Calculated properties

| Compound | Case | Method | Remark | Fermi energy relative to the Si VBM at which charge states 0 and -1 are equally stable [eV] |
|---|---|---|---|---|
| platinum on the silicon site near the Si3N4/silicon(001) interface | 3.9 Å on the silicon side of interface no. 1 | TASK | one site in one model | 0.77 |